DFT results

second intermediate in the aqueous cleavage of the Si-O bond of Si(OPO(OH)2)(OSiH3)2-OSiH3 (a cluster model of SiO2) by water (helped by H3PO4), 3 further explicit waters, etchant at 1 mol/L, associative path; at this point: adduct
functional: B3LYP-D4/C-PCM
Si-O distance (bond to the leaving group): 1.645 Å

AbC AcB-stacked antiparallel bilayer SnSe₂, biaxially strained by -2%, stacking written from the bottom layer up, anion sites capitalized
functional: DFT-LDA
remark: not checked against measurements
interlayer spacing between the facing atomic planes: 2.799 Å
electrostatic potential step (vacuum above minus below): 28.1 mV
interlayer shear mode of rigid layers: 19.6 cm-1
interlayer breathing mode of rigid layers: 29.5 cm-1
mean electrostatic potential at the upper layer's atoms minus the lower's: 35.5 mV

an O vacancy with added Cl near the interface of amorphous Al2O3 on amorphous InGa3Zn2O8, 0.3 Å into the amorphous InGa3Zn2O8 from interface 1
functional: HSE06 hybrid DFT
remark: one site in one model; shallow levels aren't counted
stable charge across the gap of amorphous InGa3Zn2O8: 1 e

Si-N bond breaking by H2O (H₃PO₄-assisted, aqueous, Si3N4 cluster model Si(NH₂)₃-NHSiF₃), 3 extra explicit H2O, [etchant] = 1 M, associative pathway
functional: ωB97M-V/SMD//B3LYP-D4
remark: this method missed its lab check
electronic energy of the reactant complex relative to the separated reactants: -74.1 kJ/mol
electronic energy of the first transition state relative to the separated reactants (Si-O forms): -54.5 kJ/mol
electronic energy of the first intermediate relative to the separated reactants (adduct): -94.9 kJ/mol
electronic energy of the second transition state relative to the separated reactants (H transfer): -74.6 kJ/mol
electronic energy of the second intermediate relative to the separated reactants (adduct): -82.7 kJ/mol
electronic energy of the third transition state relative to the separated reactants (2 H transfers): -82.6 kJ/mol